DFT results

HSE06@PBE predicts that AlAsGa$_{4}$N$_{6}$ (No. 156) has a computed energy gap of 0.75 eV. r²SCAN gives ordered In$_{0.5}$Ga$_{0.5}$S (No. 31) (remark: doubtful: it relaxed to a cell whose proportions differ from the given one's by over 8%) a computed energy gap of 2.30 eV.